First-principles data

[r²SCAN+U] MgV3O4 in R3m: V/N = 9.9 Å³/atom
[DFT (PBE)] W2NiB2 (tungsten nickel boride) in Immm: V/N = 10.4 Å³/atom
[r2SCAN meta-GGA] Cs3TbS3 (cesium terbium sulfide) in C2/m: V/N = 41.1 Å³/atom
[DFT (PBE)] Na2FeS2 in Ibam: V/N = 20.8 Å³/atom